HSE06 predicts that the carbon–magnesium complex (C_O–Mg_Hf) in monoclinic HfO₂ in #14 (charge +1, spin 1/2, on the O site with 3 Hf at a mean 2.08 Å, about C1 symmetry, nucleus: O with 1 C at 1.41 Å, 2 Hf at 2.22 to 2.42 Å and 1 Mg at 2.34 Å, 1.41 Å from the atom with the most spin) has a net p-electron spin within the atom's projector augmented-wave sphere of 0.088 electrons.
HSE06 gives the silicon–oxygen complex (Si_Hf–Oᵢ) in HfZrO₄ in #7 (polar orthorhombic phase, Hf and Zr in alternate (001) planes, charge +1, spin 1/2, about C1 symmetry, nucleus: O with 1 Si at 1.80 Å, 2 Zr at 2.12 to 2.79 Å and 1 Hf at 2.31 Å, 2.49 Å from the atom with the most spin) (remark: this charge is never the stable one) a net p-electron spin within the atom's projector augmented-wave sphere of 0.015 electrons.
HSE06 predicts that the gallium–lanthanum complex (Ga_Al–La_Al) in corundum (Al₂O₃) (charge +2, spin 1, about C1 symmetry, nucleus: O with 4 Al at 1.85 to 2.00 Å, 2.51 Å from the atom with the most spin) has a net p-electron spin within the atom's projector augmented-wave sphere of 0.047 electrons.
HSE06 gives Cd on Si's site in beta-Si3N4 in P63/m (charge 0, spin 1, about Cs symmetry, nucleus: N with 2 Si at 1.64 to 1.66 Å and 1 Cd at 2.03 Å, 3.41 Å from the atom with the most spin, mean of 2 alike) a net p-electron spin within the atom's projector augmented-wave sphere of 0.036 electrons.